First-principles data

Within r2SCAN meta-GGA, inverse perovskite Ba3GeO in #62 is found to have a magnetic moment of 0.00 μB per atom. Measurements on MgO (Fm-3m) find a band gap of 7.8 eV (magnesia). Within r2SCAN+rVV10, magnesium oxide (MgO) in #225 is found to have a theoretical E_gap of 5.75 eV. Within r2SCAN+rVV10, Zr(TeO3)2 in #205 is found to have a bulk modulus B of 34 GPa. Au6Ge5S9 in P2221 was studied in r2SCAN+rVV10, where its E_form equals -0.18 eV per atom. ZrTa2B6 in #191 was studied in r2SCAN meta-GGA, where its E_form equals -0.82 eV per atom. V2CH in #141 was studied in r2SCAN meta-GGA, where its atomic volume equals 8.5 Å³/atom. Na2Pt3Pb5 in #36 was studied in r2SCAN meta-GGA, where its G equals 15 GPa and its Young's modulus of elasticity equals 41 GPa. Within r2SCAN meta-GGA, Ca3La2C10 in #71 is found to have a lowest of the three principal plasma energies of 2.86 eV, a ratio of the second-largest to the largest principal plasma energy of 0.74, a solar absorptance α_s (flat surface) of 49 %, a daylight transmittance at a film thickness of 10 nm of 96 %, a Q_LSP (−ε′/ε″) at 633 nm of 0.00 and a reflectance at 633 nm of 21 %. Within HSE06 hybrid DFT, MgIrAl2 in P42/mnm is found to have an E_form of -0.72 eV per atom. Ba3Si6O6(CN2)3N4 in P1 was studied in PBE0, where its E_form equals -1.60 eV per atom. Within HSE06 hybrid DFT, FeOsSi4 in #64 is found to have a theoretical lowest direct bandgap of 1.30 eV. AgRh2Ir3Sb4Te2Se6 in #147 was studied in DFT-LDA, where its G equals 66 GPa and its Young's modulus of elasticity equals 171 GPa. La2Pt2O7 in #227 (wavelength: 193) was studied in HSE06 with independent particles, where its α at 193 nm based on the HSE06 electronic structure equals 81.43 per μm and its electronic contribution to the relative permittivity from HSE06 bands at the independent-particle level equals 5.53. AgBO2 in Cc was studied in r2SCAN meta-GGA, where its crystallographic density D_x equals 4.38 g/cm3, its energy relative to competing phases equals 63 meV atom⁻¹ and its cohesive energy per atom equals 5.31 eV per atom. Within r2SCAN+U, ZnFeO2 in Fdd2 is found to have a magnetic moment of 0.00 μB per atom. Within r2SCAN meta-GGA, manganese ditelluride (MnTe2) in #164 is found to have a magnetic moment of 1.04 μB per atom.